[DFT-PBEsol] Y3AgZn2 (P4/mmm): resistivity ρ at 300 K = 61 μΩ cm
[DFT-r2SCAN] WNb2Al (P4/mmm): resistivity ρ at 300 K = 34 μΩ cm